At the HSE06 level, HfZrVN2 (No. 160) shows an electronic DOS in a window of about ±0.2 eV centered on the Fermi energy of 0.349 states/eV per atom.
At the MS0 level, Ba2Sr3Pd (No. 71) (-1.6% (001) biaxial strain) shows an electronic DOS in a window of about ±0.2 eV centered on the Fermi energy of 0.887 states/eV per atom, a strain energy of 2.917 meV atom⁻¹ and an average in-plane stress (σ_xx + σ_yy)/2 (tensile > 0) of -0.515 GPa.
According to rVV10, In3AsSb2 (No. 156) has an electronic DOS in a window of about ±0.2 eV centered on the Fermi energy of 0.055 states/eV per atom.
At the PBEsol level, Sr2Mg2HfScPd4 (No. 21) shows an electronic DOS in a window of about ±0.2 eV centered on the Fermi energy of 0.579 states/eV per atom, an arithmetic mean of the Voigt and Reuss shear moduli of 23.23 GPa, a VRH Young's modulus of 62.74 GPa, a ν_H of 0.350, a polycrystalline longitudinal elastic wave velocity v_l of 3.934 km s⁻¹ and an isotropic aggregate V_S of 1.890 km s⁻¹.
At the r2SCAN level, Cr6AlGe (No. 200) shows an electronic DOS in a window of about ±0.2 eV centered on the Fermi energy of 0.715 states/eV per atom.
According to MS-PBEl, titanium(II) selenide (No. 187) (lattice fixed to that of TiS) has an electronic DOS in a window of about ±0.2 eV centered on the Fermi energy of 0.161 states/eV per atom and a mean magnitude of the group velocity on the Fermi surface of 2.545 10⁵ m/s.
According to optB88-vdW, Pd5Sn (No. 155) has an electronic DOS in a window of about ±0.2 eV centered on the Fermi energy of 0.669 states/eV per atom.
At the PBEsol level, ScHfZnIn (No. 99) shows an electronic DOS in a window of about ±0.2 eV centered on the Fermi energy of 0.728 states/eV per atom, a mean magnitude of the group velocity on the Fermi surface of 2.469 10⁵ m/s, an arithmetic mean of the Voigt and Reuss shear moduli of 38.59 GPa, a VRH Young's modulus of 102.0 GPa, an elastic stiffness c11 of 136.3 GPa and an elastic stiffness c12 of 59.50 GPa.
According to r2SCAN+rVV10, Ca2Rh3Ni (R-3m) has an electronic DOS in a window of about ±0.2 eV centered on the Fermi energy of 0.807 states/eV per atom.
According to AM05, V2AgCu (No. 99) has an electronic DOS in a window of about ±0.2 eV centered on the Fermi energy of 1.060 states/eV per atom and a mean magnitude of the group velocity on the Fermi surface of 2.685 10⁵ m/s.
According to LDA, SrMgPdGe2 (I-4m2) (+1.5% shear strain between [100] and [001]) has an electronic DOS in a window of about ±0.2 eV centered on the Fermi energy of 0.344 states/eV per atom.
At the revTPSS level, Zr2N2Te (P63/mmc) shows an electronic DOS in a window of about ±0.2 eV centered on the Fermi energy of 0.114 states/eV per atom.